[DFT-r2SCAN] Cu2C3S3 [P-1], ruthenium atom occupying a copper lattice site (site 2 of 3), 12.5% Ru: N(E) within ~0.4 eV of EF = 0.293 states/eV per atom